DFT results

RbBa2SbO5 [Immm] / r²SCAN / number of electrons in occupied 4p states per Rb atom 6.0 / occupied Rb 4p band center relative to the valence band maximum -9.65 eV / number of electrons in occupied 5p states per Ba atom 5.9 / occupied Ba 5p band center relative to the valence band maximum -10.73 eV / number of electrons in occupied 5s states per Sb atom 0.7 / occupied Sb 5s band center relative to the valence band maximum -7.31 eV
Mg6SrZn6 [Immm] / r²SCAN / DOS(E_F) 0.31 per eV per atom